Calculated properties

[optB86b-vdW on r²SCAN geometries] Mo2N [I41/amd], vacancy-assisted Ag migration, substituting for Mo, as a complex with a vacant Mo site (remark: not checked against measurements; the host's order may not be its lowest; the perfect host can distort, which makes this less sure; may not be converged with the cell's size): solute–vacancy binding energy (positive = attractive) = 0.53 eV
[LDA] wurtzite ZnO, (0001) film at 0% biaxial strain (remark: the same calculation in r2SCAN+rVV10 missed its lab check): ion-clamped dielectric constant perpendicular to c = 5.05, high-frequency relative permittivity ε∞ along c = 5.11
[r2SCAN] SiC [F-43m], V_Si at the Si core of the Lomer edge dislocation, Burgers vector 1/2⟨110⟩, line along ⟨110⟩, glide plane (001), core structure: 5/7 ring, one defect per 12.3 Å of line (remark: this method missed its lab check in Si; the crystal between the cell's cores is strongly sheared; a neighbour fills the vacancy at the core or in the bulk): binding energy to the dislocation (positive = attractive) at a Fermi level 0.34 eV above the VBM = 2.97 eV, binding energy to the dislocation (positive = attractive) at a Fermi level 1.66 eV above the VBM = 3.30 eV
[ωB97M-V//PBE0-D3(BJ)] gas-phase reaction SiH3(SiCl3) → SiH3 + SiCl3: reaction enthalpy for bond cleavage at 298 K = 328.2 kJ/mol, Gibbs free energy of reaction at 298 K and 1 bar = 279 kJ/mol, Gibbs free energy of reaction at 500 K and 1 bar = 245 kJ/mol, Gibbs free energy of reaction at 700 K and 1 bar = 212 kJ/mol
[HSE06] near-interfacial V_O in a stack of nitrided SiO2 on the polar basal planes of 4H-SiC, 3.9 Å inside amorphous SiO2 from interface 1 between nitrided SiO2 and the (0001) Si face of 4H-SiC, 2-fold Si-coordinated site (remark: one site in one model; one charge is only metastable; this method missed its lab check): fixed-geometry -1 → 0 level above the valence-band edge of 4H-SiC = 2.32 eV, relaxation energy after the vertical transition from charge -1 to 0 = 1.10 eV, configuration coordinate displacement ΔQ for the 0/-1 transition = 3.6 amu^½ Å
[PBEsol ΔSCF on HSE06 geometries] SiO2 on Si(001) under 1.5% biaxial tension, Si atom (bonded to 1 H at 1.49 Å and 4 O at 1.69 to 1.75 Å; bonded to the added H; 4.3 Å into the amorphous SiO2 from the interface) at interstitial H (charge -1; 5.3 Å into the amorphous SiO2 from the interface) in a stack (remark: atoms' shifts narrowly missed their lab check; one small model of the interface; the frozen core made Si's shifts 12% too large in test molecules): Si 2p core-level shift relative to the same atom in the defect-free structure = -2.24 eV, Si 2p initial-state shift referenced to the same atom without the defect = -2.08 eV, final-state (screening) contribution to the Si 2p binding energy shift relative to the same atom in the defect-free structure = -0.16 eV
[scalar-relativistic Hartree-Fock] isolated Be⁰–Mg⁰ atom pair, lowest state found, head-on (180° c.m. scattering), c.m. energies (remark: not checked against measurements): apsis of the collision at 1 eV = 2.134 angstrom, apsis of the collision at 3 eV = 1.770 angstrom, apsis of the collision at 10 eV = 1.282 angstrom, apsis of the collision at 30 eV = 0.885 angstrom, apsis of the collision at 100 eV = 0.606 angstrom, apsis of the collision at 300 eV = 0.4062 angstrom
[r2SCAN] a-In-Ga-Zn-O (In:Ga:Zn = 3:2:1) containing an H_i defect, charge +1, hydroxyl O bonded to Ga at 2.05 Å and In at 2.26 and 2.54 Å, next O at 1.89 Å from H (remark: a learned potential made the glass; this method's wavenumbers just missed their lab check): harmonic O-H stretching frequency = 3388 1/cm, R_O-H = 0.984 angstrom, Bader charge on H = 0.60 e